Simulation summary

Task: estimate the r2SCAN result for the (001) facet of calcium magnesium silicide (CaMgSi) in #129.
Answer: surface energy 0.58 J/m²

Q: What does r2SCAN give for a (0001)-oriented tetradymite-type Hf$_{2}$PTe$_{2}$ surface?
A: The surface energy is 0.04 J/m².

Task: estimate the r2SCAN result for a (11$\bar{2}$0)-oriented Pt$_{3}$B$_{12}$S$_{8}$ surface in #166.
Answer: surface energy 0.83 J/m²

Task: estimate the r²SCAN+rVV10 result for the (110) surface of BaSrZr2O6 in Fm-3m.
Answer: surface energy 1.46 J/m²

Task: estimate the r2SCAN result for the (112) surface of NbIrPt in Imm2.
Answer: surface energy 2.47 J/m²

Q: What does PBE give for the (001) facet of barium calcium lanthanum silicide (Ba$_{3}$Ca$_{2}$LaSi$_{3}$) in #59?
A: The surface energy is 0.40 J/m².

Task: estimate the r2SCAN result for a (10$\bar{1}$1)-oriented intermetallic Ba$_{2}$ScRh$_{3}$ surface in #166 (alternative termination).
Answer: surface energy 0.54 J/m²

Q: What does r2SCAN give for the (001) facet of lithium beryllium phosphide (LiBeP) in #129?
A: The surface energy is 0.43 J/m².

Task: estimate the r2SCAN result for the (011) surface of AcPdP in Immm.
Answer: surface energy 0.68 J/m²

Q: What does PBE give for a (010)-oriented intermetallic CsBa$_{2}$Au$_{3}$ surface in #63?
A: The surface energy is 0.04 J/m².

Task: estimate the r²SCAN+rVV10 result for a (112)-oriented Cs$_{2}$YbI$_{2}$Br$_{2}$ surface in #139 (remark: may be polar).
Answer: surface energy 0.45 J/m²

Task: estimate the PBE result for a (10$\bar{1}$1)-oriented intermetallic Pd$_{2}$Cu$_{5}$ surface in #191.
Answer: surface energy 1.30 J/m²

Q: What does r²SCAN+rVV10 give for a (101)-oriented Na$_{2}$CO$_{3}$ surface in #12?
A: The surface energy is 0.55 J/m².

Task: estimate the r2SCAN result for the (010) surface of MgNiGa2 in Cmcm (no spin).
Answer: surface energy 1.03 J/m²

Q: What does r2SCAN give for a (111)-oriented intermetallic Li$_{3}$Pd surface in #225?
A: The surface energy is 0.70 J/m².

Q: What does r²SCAN+rVV10 give for a (101)-oriented marcasite FeS$_{2}$ surface (spin-paired calculation)?
A: The surface energy is 1.26 J/m².

Q: What does r2SCAN give for the (0001) facet of rhenium platinum boride (RePt$_{3}$B) in #164?
A: The surface energy is 1.63 J/m².

Q: What does PBE give for the (001) facet of barium iridium germanide (BaIr$_{2}$Ge$_{2}$) in #139 (alternative termination)?
A: The surface energy is 0.82 J/m².

Task: estimate the r²SCAN+rVV10 result for a (111)-oriented intermetallic ThNi surface in #63.
Answer: surface energy 1.36 J/m²

Task: estimate the r²SCAN+rVV10 result for the (011) surface of Ba2Si in Pnma.
Answer: surface energy 0.60 J/m²

Task: estimate the PBE result for the (10-12) surface of YAuGe in P63mc.
Answer: surface energy 1.01 J/m²

Task: estimate the PBE result for a (100)-oriented intermetallic BaCaRh$_{4}$ surface in #216.
Answer: surface energy 1.00 J/m²

Q: What does r2SCAN give for the (10-10) surface of RaPt in P63/mmc?
A: The surface energy is 0.56 J/m².

Q: What does PBE give for the (001) facet of potassium zirconium rhodium arsenide (KZrRh$_{5}$As$_{2}$) in #123 (alternative termination)?
A: The surface energy is 0.44 J/m².